{"compound": "AsMn2SbO6", "space_group": "R3m", "system": "-3% biaxial strain in the (0001) plane", "method": "GGA-PBEsol", "magnetic moment [μB per atom]": 0.80}